Simulation summary

At the BLYP level, trigonal CoS (cobalt monosulfide) [P-3m1] shows a D(E) averaged from about 0.4 eV below to about 0.4 eV above EF of 0.782 states/eV per atom.

According to HISS, W substituting for Ti (site 4 of 5) in Ti5VC2N4 [Cm] (1 in 15) has a D(E) averaged from about 0.4 eV below to about 0.4 eV above EF of 0.257 states/eV per atom.